Calculated properties

r²SCAN+rVV10 run on low-cristobalite SiO₂(101) with 4.9 single silanol groups per square nanometre, reaction O-Hf(NEtMe)3* + H2O + H2O → O-Hf(NEtMe)2(OH)* + HNEtMe + H2O (co-reactant's ligand exchange; following O-H* + Hf(NEtMe)4 → O-Hf(NEtMe)3* + HNEtMe; the grafted Hf is bonded to one O and one OH of the surface), 1.63 nm² simulation cell finished: H-O distance at the transition state (a bond that the reaction forms) = 1.42 Å, H-N distance at the transition state (a bond that the reaction forms) = 1.33 Å, Hf-O distance at the transition state (a bond that the reaction forms) = 2.28 Å, O-H distance at the transition state (a bond that the reaction breaks, shorter of two) = 1.06 Å, O-H distance at the transition state (a bond that the reaction breaks, longer of two) = 1.19 Å, Hf-N distance at the transition state (a bond that the reaction breaks) = 2.21 Å
r²SCAN+rVV10 run on amorphous Al2O3 with 7.2 OH per nm², reaction OH* + OctSH → C8H17S* + H2O (OctSH = 1-octanethiol), 2.22 nm² cell (remark: one patch of a glass that a learned potential made; the slab has a lower form) finished: H-O distance at the transition state (a bond that the reaction forms) = 1.16 Å, Al-S distance at the transition state (a bond that the reaction forms) = 2.77 Å, S-H distance at the transition state (a bond that the reaction breaks) = 1.70 Å, Al-O distance at the transition state (a bond that the reaction breaks) = 1.85 Å, lower bound on the transition state's imaginary frequency = 489 cm-1, zero-point correction to the transition-state energy (relative to the separated reactants) = 0.00 eV